With HSE06 on r2SCAN geometries, we obtain for an O atom (neighbours Ga at 1.83 Å (which has 4 O), In at 2.15 Å (6 O), In at 2.16 Å (5 O); 2.68 Å from the defect) at interstitial H (charge -1; as H on metal; nearest metals Zn at 1.7 Å, In at 1.9 Å, Zn at 2.6 Å, Ga at 2.8 Å and Ga at 3.0 Å) in a-InGaZnO4 (cooling rate 270 K/ps) (remark: such values missed their lab check; a learned potential made the glass; usually not the lowest form at this charge) a ¹⁷O quadrupolar coupling constant C_Q of 5.50 MHz and a η (EFG) of 0.56.